| Formula | Case | Theory | Remark | Si-H distance in the transition state (breaking bond) [Å] | Magnitude of the transition state's imaginary frequency (rigid slab) [cm-1] | Net Bader charge on the adsorbate in the transition state [e] | Zero-point correction to the forward barrier [eV] |
|---|---|---|---|---|---|---|---|
| reaction Si3H8* → SiH3SiHSiH3* + H* on Si-terminated NiSi2(111) precovered with 5.2 CH2CHCH2 per nm² | lateral cell area: 1.15 nm² | rev-vdW-DF2 | the layer has a lower arrangement that the search missed; the surface itself rearranges; the layer rearranges into a lower form than its reference; the search may have missed a lower arrangement of the layer; the barrier may be too low, as DFT didn't follow the whole path | 2.46 | 47 | -0.64 | -0.07 |
| the reaction SiHCl3* → SiCl3* + H* on Si-terminated Mo3Si(110) precovered with 3.0 CO per nm² | 1.35 nm² cell | rev-vdW-DF2 | - | 1.58 | 69 | -0.11 | -0.02 |
| the reaction SiH3N(CH3)2* → SiH2N(CH3)2* + H* on Ni/Si-terminated NiSi(111) precovered with 1.9 dmap per nm² | 1.54 nm² cell, dmap: 1-dimethylamino-2-propoxide | rev-vdW-DF2 | the layer has a lower arrangement that the search missed | 1.85 | 205 | -0.25 | -0.05 |
| SiHOC(CH3)(CHC(CH3)(O))(ads) → SiOC(CH3)(CHC(CH3)(O))(ads) + H(ads) on Pt(111) | - | rev-vdW-DF2 | - | 1.64 | 321 | 1.06 | -0.09 |
| SiH3CH3* scission to SiH2CH3* + H* over Ni-terminated δ-phase Ni2Si (100) (lattice axes b < a < c) carrying 2.9 preadsorbed CH2CHCH2 per nm² | lateral cell area: 1.05 nm² | rev-vdW-DF2 | the layer rearranges into a higher form than its reference, and a lower one may exist | 2.10 | 109 | -0.06 | -0.04 |
| the reaction SiH2N(CH3)2* → SiHN(CH3)2* + H* on Si/Ti-terminated Ti5Si3(0001) | - | rev-vdW-DF2 | the program warned about an electronic state | 2.01 | 531 | -1.05 | -0.03 |
| SiHCl3* scission to SiCl3* + H* on Si-terminated CoSi2 (111) precovered by 4.0 C5H5 (Cp) nm⁻² | lateral cell area: 1.49 nm² | rev-vdW-DF2 | the layer has a lower arrangement that the search missed; the barrier may be too low, as DFT didn't follow the whole path | 2.15 | 544 | -0.66 | -0.16 |
| step SiH3* → SiH2* + H* on Si-precovered CsCl-type RuSi(110) (Ru/Si termination, 14.4 Si nm⁻²) | lateral cell area: 0.97 nm² | rev-vdW-DF2 | the barrier may be too high, as the path starts above the reactants' lowest state | 1.79 | 204 | -0.32 | -0.07 |
| Si3H8(a) → SiH3SiH2SiH2(a) + H(a) on Si-terminated t-WSi2(112) predosed to a coverage of 8.0 Cl atoms/nm² | lateral cell area: 1.24 nm² | rev-vdW-DF2 | the layer has a lower arrangement that the search missed; the surface itself rearranges; counts from the reactant's rearranged layer; the top may be too high, as its layer is in a higher form than the reactant's; may include a further rebuilding of the surface | 1.79 | 56 | -0.01 | -0.02 |